Calculated properties

Formula	Case	Functional	Remark	Result
the reaction Al(CH3CH(CH2)CH3)2(Me-amd)* → Al(CH3CH(CH2)CH3)(Me-amd)* + CH3CH(CH2)CH3* on Al/Co-terminated CoAl(110)	Me-amd: N,N'-dimethylacetamidinate	rev-vdW-DF2	this method missed its lab check; the program warned about an electronic state; the saddle has no imaginary mode on a rigid slab	transition-state energy relative to the adsorbed reactant 0.39 eV
the reaction CHCC(O)CCHCHC* → CCHCHCC(C)O* + CH* on Ir(111)	-	RPBE//rev-vdW-DF2	-	transition-state energy relative to the adsorbed reactant 1.30 eV
the reaction Ru(C2H5)Cp(CO)2* → Ru(C2H5)Cp(CO)* + CO* on Ru(10-11)	-	optB88-vdW//rev-vdW-DF2	the same calculation in rev-vdW-DF2 missed its lab check; the saddle is mainly another motion than the bond's breaking	transition-state energy relative to the adsorbed reactant 0.13 eV; energy of the activated complex relative to the reactant in the gas phase -3.04 eV
isomerization of adsorbed cyclo[BBB] to adsorbed open-chain BBB on the (111) surface of rhodium	-	r2SCAN+rVV10//rev-vdW-DF2	the same calculation in rev-vdW-DF2 missed its lab check; the saddle has no imaginary mode on a rigid slab; the slab's lower magnetic state isn't used	transition-state energy relative to the adsorbed reactant 0.00 eV
*HN(CH3)2 → *N(CH3)2 + *H on t-MoSi2(112) (tetragonal phase, Si-terminated)	-	rev-vdW-DF2	this method missed its lab check	transition-state energy relative to the adsorbed reactant 0.99 eV; energy of the activated complex relative to the reactant in the gas phase -0.43 eV
decomposition of adsorbed HCOOH to adsorbed HCO and adsorbed OH on Mo(110) with 5.3 preadsorbed Br atoms per nm²	1.12 nm² cell	RPBE//rev-vdW-DF2	the layer rearranges into a higher form than its reference, and a lower one may exist; the reactant is unbound in this method, so this means little	transition-state energy relative to the adsorbed reactant 0.30 eV
surface reaction CH3C_ads → CH3_ads + C_ads at the Al/Ir-terminated (110) surface of IrAl	-	r2SCAN+rVV10//rev-vdW-DF2	the same calculation in rev-vdW-DF2 missed its lab check	transition-state energy relative to the adsorbed reactant 2.19 eV
*CH3C(N)NCHO → *CH3C(N)NCO + *H over Cu(111)	-	RPBE//rev-vdW-DF2	-	transition-state energy relative to the adsorbed reactant 0.91 eV
the reaction AlBrCl3* → AlCl3* + Br* on Al-terminated Al3Ta(110)	-	rev-vdW-DF2	this method missed its lab check	transition-state energy relative to the adsorbed reactant 0.02 eV
the reaction Ti(NH3)CpCl3* → Ti(NH3)CpCl2* + Cl* on N/Ti-terminated TiN(100)	-	RPBE//rev-vdW-DF2	the top lies below the separated reactants or products	transition-state energy relative to the adsorbed reactant 0.34 eV
SiFI2* → SiFI* + I* on Ni/Si-terminated NiSi(111)	-	RPBE//rev-vdW-DF2	-	transition-state energy relative to the adsorbed reactant 0.13 eV
reaction Al(CH3CH(CH2)CH3)(Me-amd)* → Al(Me-amd)* + CH3CH(CH2)CH3* on Al-terminated RuAl(100)	Me-amd: N,N'-dimethylacetamidinate	RPBE//rev-vdW-DF2	the barrier may be far too high, as the path may not begin at the reactant's lowest pose	transition-state energy relative to the adsorbed reactant 1.27 eV